Computed values

ZnSiBi2(211) surface in I-42d, no. 122 / r2SCAN+rVV10 / E_surf 0.64 J/m^2